Calculated properties

Q: What does r²SCAN give for the Mössbauer hyperfine parameters of 121Sb in CaLa₂Pd₄Sb₃ [P-4m2]?
A: The average isomer shift relative to InSb is 1.88 mm/s.

Q: What does r²SCAN give for Sc₂Ir₃Ge [R-3m]?
A: The colour parameter L* is 81, the a* is -4, the b* (CIELAB color) is 4 and the C* value in CIELAB color space is 6.

Task: estimate the r²SCAN result for Y₃Rh₄Ga₂ [C2/m].
Answer: occupation n_4p per Ga atom 2.2 and occupied Ga 4p band center relative to the Fermi level -3.08 eV

Q: What does r²SCAN+U shifted to the HSE06 gap give for UWO₅ [P222₁]?
A: The calculated offset of the absorption onset above the band gap is 0.10 eV, the direct absorption onset at α = 10 μm⁻¹ is 1.69 eV, the α_direct at λ = 589 nm is 9.6 per μm and the ideal PCE at 0.5 μm absorber thickness (direct transitions only) is 29.3 %.